Simulation summary

| formula | system | functional | remark | result |
|---|---|---|---|---|
| amorphous InZnO_x (In/Zn = 1/5) | Zn atom (bonded to 4 O; 2.44 Å from the defect) at interstitial H (charge -1; as a hydroxyl; nearest metals Zn at 2.4 Å, Zn at 2.4 Å, In at 2.6 Å, Zn at 2.7 Å and In at 2.9 Å) | r²SCAN | not checked against measurements; a learned potential made the glass; it may ionize in a larger cell; metals trap two of the electrons, and in HSE06 such forms are almost never as stable as charge +1; without the cell's charged background, about 0.2 eV higher per unit of positive charge; with the core hole its sign may differ | initial-state chemical shift of the Zn 1s binding energy from its mean in the defect-free film -0.17 eV; initial-state chemical shift of the Zn 1s XPS binding energy from the same atom's defect-free value 0.12 eV |
| α-cristobalite SiO2(101) with 2.4 OSiMe3 and 2.4 OH per nm² | Si atom (in a molecule with no bond to the surface; bonded to 3 O and C) of intact adsorbed Si(nPr)(OMe)3, coverage 0.61 per nm² | HSE06 ΔSCF on r²SCAN+rVV10 geometries | not checked against measurements; one of several forms of this termination | core-level Si 2p3/2 binding-energy shift (relative to Si bonded to 3 O and C in gaseous Si(nPr)(OMe)3) -0.29 eV |
| Mg1 O1 | Re incorporated on the Mg sublattice, net spin 1 μB at charge 0 and 0 μB at charge -1 | HSE | the carrier changes its orbital on the way; such barriers missed their lab check, and real ones can be far lower | classical activation energy for electron capture at charge 0, from the CC diagram 0.01 eV; Marcus barrier for conduction-band electron capture by the 0 charge state 0.01 eV |
| amorphous InGaZnO4 of low density (4.75 g/cm³) | O atom (neighbours Ga at 1.82 Å (which has 4 O), Zn at 1.95 Å (4 O), In at 2.02 Å (6 O), In at 2.61 Å (6 O); 3.82 Å from the defect) at an O vacancy (charge +2; the missing O was bonded to 1 In, 1 Ga and 1 Zn; nearest metals Zn at 2.3 Å, In at 3.3 Å, Ga at 3.3 Å and In at 3.6 Å), 1 eV broadening, energy scale calibrated to ZnO's measured peak | LAK with a full core hole on r²SCAN geometries | such values missed their lab check; a learned potential made the glass | O K-edge absorption onset at a cross section of 0.25 Mb 531.96 eV; E_centroid (O K-edge XAS, 528–548 eV) 538.68 eV; 1st peak energy in O K-XANES (of 5 peaks) 533.3 eV; energy of the 2nd of 5 maxima in the oxygen K-edge X-ray absorption spectrum 535.2 eV; energy of the 3rd of 5 peaks in the O K-edge XAS spectrum 537.4 eV; 4th peak energy in O K-XANES (of 5 peaks) 542.9 eV |